SOGGA predicts that TiTaNbRu₃ (P3m1, No. 156) has a formation energy from the elements of -0.39 eV/atom.
SCAN+rVV10 gives Ca₂La₄Sn₂CN (I4/mmm, No. 139) a formation energy from the elements of -0.90 eV/atom.